First-principles data

Al2NP (R3m) (-2% uniaxial strain along [1-100]) was studied in PBEsol, where its energy relative to the unstrained cell equals 2.300 meV/atom and its uniaxial stress, positive in tension equals -2.788 GPa.
AlFe2Si (Fm-3m) was studied in SevenNet-0 (machine-learned potential), where its volume equals 11.0 Å³/atom.